Computed values

According to r2SCAN, AlB8Rh18Zn10 in P4/mbm, #127 has a volume of 12.1 Å³/atom. At the r2SCAN+rVV10 level, LaZnGa in P63/mmc shows a volume of 23.1 Å³/atom. According to r2SCAN, Be15InSn16P32 in P-4 has a volume of 20.2 Å³/atom. At the r2SCAN+rVV10 level, Fe4Ge2Y in Pnnm, #58 shows a volume of 14.9 Å³/atom.